Simulation summary

When the LaLuY2O6(010) surface [Cm] (3.6 Å thick film) is calculated with r2SCAN, the mean distance to the nearest neighbour is 2.142 Å, the distance between the film's outermost nuclei is 3.393 Å and the shortest distance between two atoms is 2.052 Å.